Simulation summary

the reaction CHCHCCHO* → CHCHCCO* + H* on Ir(100); harmonic transition-state theory on rev-vdW-DF2 (remark: this method missed its lab check on barriers); log10 k_fwd (s⁻¹) at 200 °C 8.1; log10 k_fwd (s⁻¹) at 300 °C 9.2; log10 k_fwd (s⁻¹) at 400 °C 10.0; log10 of the reverse rate constant in s⁻¹ at 300 °C, per site at unit coverages 7.6
SiO₂(101) (α-cristobalite, single SiOH: 4.9 nm⁻²), O atom (in C4H12NO3Si; bonded to 2 O) of the adsorbed product of the step O-SiMe2(NMe2)* + O3 → O-SiMe(NMe2)(OOOMe)* (earlier: SiMe2(NMe2)2 binds at O-H and loses NMe2 as HNMe2), coverage 0.61 per nm²; PBEsol ΔSCF on r2SCAN+rVV10 geometries (remark: its lab check passed, but had no case like this; the product may have lower forms; less sure, as electrons probably drifted into a level that the hole pulls down); O 1s binding energy (referenced to the vacuum level of the adsorbate-free surface, calibrated to one measured line) 539.98 eV; O 1s core-level shift with respect to the substrate line 2.04 eV
interstitial Zr in amorphous Ta₄N, relaxed from the largest voids, mean over sites; PBEsol on r2SCAN geometries (remark: not checked against measurements; a learned potential made the glass); solution energy referenced to bulk Zr 0.21 eV
MgO in Fm-3m, Sc on Mg's site next to a vacancy of Mg, charge 0, spin 1/2, about Cs symmetry, nucleus: O with 6 Mg at 2.08 to 2.14 Å, 2.93 Å from the atom with the most spin; r2SCAN on HSE06 geometries (remark: HSE06, which gave the structure, may spread the hole too far); nuclear quadrupole coupling constant of ¹⁷O -0.80 MHz; N↑ − N↓ in the atom's Voronoi cell 0.038 electrons
the reaction SiH2Br2* → SiHBr2* + H* on W(110); harmonic transition-state theory on rev-vdW-DF2 (remark: this method missed its lab check on barriers; it probably has a faster way to split; the saddle is mainly another motion than the bond's breaking; further bonds break past the saddle); log10 k_fwd (s⁻¹) at 200 °C 12.0; log10 k_fwd (s⁻¹) at 300 °C 12.1; log10 k_fwd (s⁻¹) at 400 °C 12.3; log10 of the reverse rate constant in s⁻¹ at 300 °C, per site at unit coverages 9.2; log10 of the reactive sticking probability at 300 °C 0.0
Mn substituting for Al at the coincidence interface of Al-terminated θ-CuAl2(001) with Ti(0001), one solute atom per 1.08 nm², matched at 3:15 surface cells, rotated by 15°, Ti strained by 0.1% and -3.6%; r2SCAN meta-GGA (remark: not checked against measurements; an idealized interface, with no sites tried inside the Ti; the partner has distorted; the host has moments that may be an artifact; the interface was relaxed in a higher electronic state; the conductor would break within itself first; the fracture surfaces are metastable); free-surface segregation energy (substitutional, bulk CuAl₂ reference, solute on the CuAl₂ fracture face, negative = binding) -0.04 eV
single Sn atom adsorbed on Ni(100); r2SCAN+rVV10 (remark: this method missed its lab check on barriers); activation energy for adatom hopping along the easiest direction 0.526 eV
near-interface Si vacancy with added H at HfSiO₄ on Si(001), 3.1 Å into the Si from interface 1, the upper (001) face of Si against HfSiO4; HISS (remark: one site in one model; one charge is only metastable; the defect moves or rebonds away from this site; its rebonding leaves an atom further out short of a bond; its depth differs with its charge; the same calculation in HSE06 missed its lab check); energy of the +3/+2 charge transition level above the valence-band maximum of silicon -0.24 eV; energy of the +3/+1 charge transition level above the valence-band maximum of silicon -0.13 eV; energy of the +2/+1 charge transition level above the valence-band maximum of silicon -0.03 eV
hydroxylated wurtzite ZnO(0001), with 5.6 bridging OH per nm², Sn atom (in C5H15N2Sn; bonded to 2 N and C, and to 2 O of the surface) of the adsorbed product of the step O-H* + SnMe(NMe2)3 → O-SnMe(NMe2)2* + HNMe2, coverage 0.92 per nm²; r2SCAN+rVV10 (remark: the slab has an unscreened polarization field; the product may have lower forms); minimum bond distance r_min(Sn–N) 2.10 Å; maximum bond distance r_max(Sn–N) 2.22 Å; interatomic distance between bonded Sn and C atoms 2.18 Å; minimum Sn–O bond distance to the substrate 2.00 Å; longest adsorbate–surface Sn–O bond 2.14 Å; vertical position with respect to the top non-H surface atom prior to adsorption 1.5 Å
bixbyite In₂O₃, P_O defect, charge +3, P relaxed off the site, like an interstitial beside a vacancy, no free-carrier scattering, 1e20 defects/cm³; r2SCAN + T-matrix and Boltzmann transport (remark: this method missed its lab check on dopants that give free carriers; the defect's scattering is probably a little low); lattice contribution to the thermal conductivity at 200 K 10.4 W/mK; lattice contribution to the thermal conductivity at 400 K 6.11 W/mK; lattice contribution to the thermal conductivity at 600 K 4.59 W/mK
(001) face of bare monoclinic HfO₂, ordered monolayer of the phosphonic acid C6H2F5O3P (R-PO(OH)2 → RPO3H* + H*, R = pentafluorophenyl, H* on a surface anion), 3.79 molecules per nm², 2 per cell; rev-vdW-DF2 (remark: this kind of calculation missed its lab check; protons moved, so the layer isn't quite the equation's product; includes a rearrangement of the surface); monolayer thickness d between the uppermost atoms of the uncoated substrate and of the molecules, neglecting H 6.6 Å
OH-terminated amorphous InGaZnO₄ (6.9 OH nm⁻²), C atom (in C2H5Al; bonded to 3 H and C) of the adsorbed product of the step O-H* + O-AlEt2* → (O)2AlEt* + C2H6 (earlier: AlEt3 monomer binds at O-H and loses Et as C2H6), coverage 0.86 per nm²; PBEsol ΔSCF on r2SCAN+rVV10 geometries (remark: not checked against measurements; one small patch, and a learned potential made the glass; the surface is metastable, as it has a lower form; the product may have lower forms); C 1s core-level shift with respect to C bound to 3 H and one C in gas-phase triethylaluminum -1.42 eV
aqueous cleavage of the Si-Si bond of SiH(OH)-Si on an edge of a ten-atom silicon cage capped with H, as on a (100) face (a cluster model of silicon), by water (helped by NH₃), 3 further explicit waters, etchant at 1 mol/L, direct path with no adduct; LC-ωPBE-D3(BJ)/SMD//B3LYP-D4 (remark: this method missed its lab check; the change with temperature is unreliable); log₁₀(k_TST/s⁻¹) per bond (80 °C, [etchant] = 1 M) 3.7
gaseous AlMe(NMe2)2, name: bis(dimethylamido)(methyl)aluminium; G0W0@ωB97X-D3(BJ)//ωB97X-D3(BJ) (remark: not checked against measurements); EB of occupied level 8 (numbered from the HOMO, degenerate levels grouped) 14.9 eV; EB of occupied level 9 (numbered from the HOMO, degenerate levels grouped) 15.3 eV; EB of occupied level 10 (numbered from the HOMO, degenerate levels grouped) 15.7 eV; EB of occupied level 11 (numbered from the HOMO, degenerate levels grouped) 16.3 eV; EB of occupied level 12 (numbered from the HOMO, degenerate levels grouped) 20.0 eV; EB of occupied level 13 (numbered from the HOMO, degenerate levels grouped) 21.8 eV
a rearranged form of bare monoclinic ZrO2(001), after adsorbing 8.4 HF per nm², 1.07 nm² cell; r2SCAN+rVV10 (remark: a rebuilt layer, which a real surface needn't reach; from a provisional projection); average ICOHP of the F-Zr bonds for added F coordinated to 2 Zr -3.49 eV; mean BO(F–Zr) by ICOBI, added F bonded to 2 Zr 0.37
HfZrO4 in Pc, C on O's site next to Sr on Hf's site, polar orthorhombic phase, Hf and Zr in alternate (001) planes, charge +1, spin 1/2, on the O site with 2 Hf and 2 Zr at a mean 2.19 Å, about C1 symmetry, nucleus: O with 1 C at 1.39 Å, 2 Hf at 2.18 to 2.34 Å and 1 Zr at 2.31 Å, 1.39 Å from the atom with the most spin; DD-PBE0 on HSE06 geometries (remark: this charge is never the stable one); a_iso(¹⁷O) -10.0 MHz; anisotropic ¹⁷O hyperfine coupling constant b (A∥ = a + 2b) -14.6 MHz; nuclear quadrupole coupling constant of ¹⁷O -6.65 MHz; N↑ − N↓ in the atom's Voronoi cell 0.087 electrons
GaAs, (Ga_As + C_As) complex, in its lowest form at each charge; DD-r2SCAN (remark: the spin is unsure); (-1/0) acceptor level above the valence band 0.34 eV; ∂(ε(0/-1) − E_VBM)/∂P -8 meV/GPa; pressure coefficient of the (0/-1) transition level relative to the conduction band, as depth below the CBM 122 meV/GPa
FE-phase HfO₂ (Pca21) with [La] = 6.25% of cation sites, compensating [V_O] = 1.56% of O sites and the dopants filling consecutive cation c-planes one by one, stress-free, Hf30La2O63 cell, single domain, axis 1 the long one and 3 along the polarization as counted from fluorite; GGA-PBEsol (remark: not checked against measurements); stiffness tensor element c11 359 GPa; stiffness tensor element c22 369 GPa; stiffness tensor element c33 353 GPa; stiffness tensor element c23 123 GPa; stiffness tensor element c13 107 GPa; stiffness tensor element c12 144 GPa
cristobalite-like GeSe₂ in I4̄2d, Sr_Ge defect; DD-RSH-CAM; (0/+2) transition level above the valence band 0.67 eV; (0/+2) transition level below the conduction band 2.18 eV; (-2/0) transition level above the valence band 1.63 eV; (-2/0) transition level below the conduction band 1.22 eV
Al₃Ni₂ in P3̄m1, yttrium diffusion by exchange with a vacancy, on Ni's site, paired with a vacancy of Ni; r2SCAN meta-GGA (remark: this method missed its lab check); extrinsic diffusion activation energy (fixed vacancy concentration) 1.62 eV
RuSi in Pm3̄m, antimony diffusion by exchange with a vacancy, starting from Sb on Ru's site and a vacancy of Ru, whose lowest pair has Sb moved to Si's site, rich limits set by the pure elements or spontaneous vacancies, ignoring other compounds; optB86b-vdW on r2SCAN geometries (remark: the same calculation in r2SCAN missed its lab check; may not be converged with the cell's size; an upper bound; diffusion in real samples may be far faster); Ru-rich activation energy for diffusion via equilibrium vacancies 3.71 eV; Si-rich activation energy for diffusion via equilibrium vacancies 3.10 eV
beta-Si₃N₄, Hg_Si defect, charge -1, spin 1/2, about Cs symmetry; PBEsol on HSE06 geometries; sum of Hg atomic spin populations 0.15 electrons; sum of N atomic spin populations 0.81 electrons; sum of Si atomic spin populations 0.04 electrons
bare Ru(0001), ordered monolayer of the alkyne C12H5F17 (R-C≡CH → RCC* + ½ H2, R = 1H,1H,2H,2H-perfluorodecyl), 2.65 molecules per nm², 1 per cell; BEEF-vdW on rev-vdW-DF2 geometries (remark: this kind of calculation missed its lab check; such changes were mostly too negative); change in work function after coating (Δφ) 0.55 eV
Mo in Im3̄m, ordered alloy with Pt substituting for 1 of 16 Mo atoms, neutral Mo15Pt cell of symmetry Pm-3m; r2SCAN meta-GGA; mean a-axis lattice parameter in terms of the host cell 3.151 Å
adsorbate-free rutile-type TiO₂(110), ordered monolayer of the phosphonic acid C11H26NO3P (R-PO(OH)2 → RPO3H* + H*, R = 11-aminoundecyl, H* on a surface anion), 3.49 molecules per nm², 2 per cell; optB88-vdW on rev-vdW-DF2 geometries (remark: this kind of calculation missed its lab check; sensitive to the slab's thickness; such changes were mostly too negative; protons moved, so the layer isn't quite the equation's product); surface-dipole contribution to the work function change on coating (vacuum-level step, no band bending) -2.30 eV
amorphous gallium-zinc oxide (1:5 Ga:Zn), O atom (neighbours Zn at 1.89 Å (which has 4 O), Ga at 1.90 Å (5 O), Zn at 1.94 Å (4 O); 3.5 Å from the defect) at an O vacancy (charge 0; the missing O was bonded to 1 Ga and 3 Zn; nearest metals Zn at 1.6 Å, Ga at 1.6 Å, Zn at 2.4 Å, Zn at 2.4 Å and Ga at 3.2 Å); HSE06 ΔSCF on r2SCAN geometries (remark: not checked against measurements; a learned potential made the glass); O 1s core-level binding energy shift relative to the O average in the defect-free film -0.46 eV
amorphous InGaZnO_x (In/Ga/Zn molar ratio 3/2/1), O atom (of those within 4 Å) whose 1s level changes most at an O vacancy (charge +2); HSE06 on r2SCAN geometries (remark: such values missed their lab check; a learned potential made the glass; some sites aren't minima in HSE06; some sites include a lasting rearrangement of the glass); ¹⁷O C_Q magnitude (mean of 36 sites) 4.09 MHz; lowest absolute value of C_Q(¹⁷O) across 36 sites 1.66 MHz; maximum magnitude of the ¹⁷O quadrupolar coupling constant C_Q over 36 sites 6.87 MHz; SD (1σ) of abs(C_Q) for ¹⁷O over 36 sites 1.41 MHz; average absolute ¹⁷O quadrupole coupling constant C_Q for the 4 sites where O is bonded to 2 In and 1 Ga 4.75 MHz; mean magnitude of the nuclear quadrupole coupling constant C_Q of ¹⁷O over the 5 sites bonded to 2 In, 1 Ga and 1 Zn 3.20 MHz
bare Ge(100), with buckled dimers (p(2×2)), C atom (bonded to O and Co; one of 2 alike) of intact adsorbed CoCp(CO)2, coverage 0.78 per nm²; r2SCAN+rVV10; interatomic distance between bonded C and O atoms 1.14 Å; interatomic distance between bonded C and Co atoms 1.74 Å; vertical position with respect to the top non-H surface atom prior to adsorption 2.3 Å
amorphous InGaZnO_x (In/Ga/Zn molar ratio 10/1/1), O atom (bonded to 3 In and 1 Zn; 2.68 Å from the defect) at an O vacancy with one H 2.5 Å away (charge -1; as H on metal; the missing O was bonded to 3 In and 1 Ga; the metals nearest to the vacant site are Ga at 1.6 Å, In at 2.1 Å, In at 2.2 Å, In at 2.4 Å and In at 3.6 Å); LAK on r2SCAN geometries (remark: such values missed their lab check; a learned potential made the glass; the structure isn't a minimum in HSE06; metals trap two of the electrons, and in HSE06 such forms are almost never as stable as charge +1); nuclear quadrupole coupling constant C_Q of ¹⁷O 1.14 MHz
AlN(0001) with OH (θ = 3/4) and H₂O (θ = 1/4) coadsorbed on separate top-layer Al atoms, surface O atom (bonded to 2 H and Al; donating an H bond to Cl, donating an H bond to O; level with the adsorbate-free surface's top heavy atom) beside intact adsorbed AlCl3, coverage 1.00 per nm²; PBEsol ΔSCF on r2SCAN+rVV10 geometries (remark: its lab check passed, but had no case like this; the slab has an unscreened polarization field; the surface is metastable, as it has a lower form; the slab's own field lowers the top's lines by roughly 0.55 eV against the substrate's; a bond of the surface opens); O 1s binding energy (referenced to the vacuum level of the adsorbate-free surface, calibrated to one measured line) 537.66 eV
NbN in P6̄m2, Sb_N defect, rich limits set by the pure elements or spontaneous vacancies, ignoring other compounds; optB86b-vdW on r2SCAN geometries (remark: not checked against measurements); dissolution energy of Sb from bulk Sb (Nb-rich) 7.41 eV; dissolution energy of Sb from bulk Sb (N-rich) 10.08 eV
GB diffusion of Mn in the Σ5 (310)[001] symmetric tilt GB of fcc Rh; GGA-PBEsol (remark: the same calculation in r2SCAN missed its lab check); activation enthalpy of diffusion in the [001] direction, including any defect formation enthalpy 1.22 eV; activation enthalpy of diffusion in the [13̄0] direction, including any defect formation enthalpy 1.40 eV; activation energy in the easiest direction minus the bulk value -2.69 eV; Qgb − Qv + E_seg (minimum over directions, E_seg < 0 for segregation) -2.62 eV